First-principles data

- rhombohedral Li$_{4}$Ge$_{4}$As$_{3}$P [R3m]: r²SCAN (remark: doubtful: the cell and its end members may not have kept one structure) enthalpy of mixing ΔH$_{mix}$ from the R3m end members LiGeP and LiGeAs 3.073 meV/atom
- rhombohedral Li$_{4}$Ge$_{4}$AsP$_{3}$ [R3m]: PET-OMat-S (machine-learned potential) (remark: doubtful: the cell and its end members may not have kept one structure) enthalpy of mixing ΔH$_{mix}$ from the R3m end members LiGeP and LiGeAs 2.607 meV/atom